MACE-MPA-0 (machine-learned potential) run on IrPdGe [P4/nmm, No. 129] finished: mean atomic volume = 16.1 Å3/atom